Simulation summary

With DFT (r2SCAN), we obtain for an ordered alloy with arsenic at a site fraction x = 1/8 on the silicon sublattice of Si (Fd$\bar{3}$m) (P$\bar{4}$3m Si$_{7}$As cell, zero net charge, [111] tensile loading, transverse and shear stresses relaxed) an E$_{strain}$ at tensile strain ε = 15% of 151.5 meV atom⁻¹, an E$_{strain}$ at tensile strain ε = 17.5% of 194.4 meV atom⁻¹, an E$_{strain}$ at tensile strain ε = 20% of 238.7 meV atom⁻¹, an E$_{strain}$ at tensile strain ε = 22.5% of 283.5 meV atom⁻¹ and an E$_{strain}$ at tensile strain ε = 25% of 327.7 meV atom⁻¹.